Calculated properties

CuZrTe$_2$ (space group P3m1)
functional: r2SCAN meta-GGA
cell volume per atom: 25.7 A^3/atom

ThBi (space group Pm$\bar{3}$m)
functional: DFT (PBEsol)
magnetization M: 0.00 μ_B/atom

RbTaF6 (space group R-3)
functional: r2SCAN meta-GGA
density ρ: 4.86 g/cm³
decomposition energy (negative if stable): -58 meV atom⁻¹
energy of cohesion: 5.27 eV/atom

LiAgNb2O6 (space group Cc)
functional: HSE06, on the structure from r2SCAN+rVV10
HSE06 electronic dielectric constant: 5.26